{"compound": "La8O8Te3Se", "space_group": "P4/mmm", "method": "r²SCAN", "V/N [Å³ per atom]": 22.0}
{"compound": "(NH4)2CrF6", "space_group": "P-3m1", "method": "r²SCAN+U+rVV10 shifted to the HSE06 gap", "RI at 589 nm (polarization ⊥ c)": 1.59, "refractive index n_c at 589 nm": 1.58}
{"compound": "Ni2RuAl3", "space_group": "P4/mmm", "method": "r²SCAN", "ρλ product along the least favorable axis [×10⁻¹⁶ Ω m²]": 26.0}
{"compound": "LiNd5S8", "space_group": "I-4", "method": "r²SCAN shifted to the HSE06 gap", "static refractive index n(0)": 2.64, "ε_∞": 6.98, "589 nm refractive index": 2.83, "Δn (long-wavelength limit)": 0.029, "birefringence Δn at 589 nm": 0.030, "direct optical absorption onset E_onset at 1 μm⁻¹ [eV]": 2.98}
{"compound": "Sc4HfIn5", "space_group": "P4/mmm", "method": "r²SCAN", "real part of the relative permittivity at 633 nm": 5.0, "ε_2 at 633 nm": 17}
{"compound": "Sc2OBr3", "space_group": "C2/m", "method": "r²SCAN+rVV10", "Sc–O nearest-neighbor distance [Å]": 2.06, "Sc–Br nearest-neighbor distance [Å]": 2.70}
{"compound": "SrZn3Sn3", "space_group": "R-3m", "method": "r²SCAN", "mean Bader effective charge Q_B of Sr [e]": 1.35, "mean Bader effective charge Q_B of Zn [e]": -0.06, "mean Bader effective charge Q_B of Sn [e]": -0.39}
{"compound": "Cr2MnGaN", "space_group": "Pmm2", "method": "r²SCAN", "Cr–N nearest-neighbor distance [Å]": 1.97, "Mn–N nearest-neighbor distance [Å]": 1.98, "Cr–Ga nearest-neighbor distance [Å]": 2.67}
{"compound": "Rb3MnO3", "space_group": "P2_1/c", "method": "r²SCAN+U", "electron effective mass at 10° from the normal to the bc plane [m0]": 2.3, "electron effective mass along a direction 10° from [001] [m0]": 3.6, "m_e* along b [m0]": 6.7}
{"compound": "Mn2Au3", "space_group": "I4/mmm", "method": "r²SCAN", "V/N [Å³ per atom]": 16.7}
{"compound": "RbCoH3", "space_group": "P6_3/mmc", "method": "r²SCAN", "volume-normalised absorption cross-section of a small spherical particle in water over 400–700 nm [μm²/μm³]": 4.8, "volume-normalised absorption cross-section of a small spherical particle in water over 700–1350 nm [μm²/μm³]": 18}
{"compound": "LaAg3Al2", "space_group": "P6/mmm", "method": "r²SCAN", "ρλ product along the least favorable axis [×10⁻¹⁶ Ω m²]": 16.8}